Simulation summary

1. TaSi2C3 (I-4m2): LDA volume 11 Å³ per atom
2. cubic BAs (F-43m), +3.6% uniaxial strain along [111], other dimensions held: PBEsol nearest-neighbor distance averaged over all atoms 2.082 Å, shortest B–neighbor distance in the first coordination shell 2.082 Å, largest B–ligand distance in the first coordination shell 2.129 Å